First-principles data

[r2SCAN+rVV10] K2TlSb2 [Pnma]: calculated minimum direct energy gap = 1.16 eV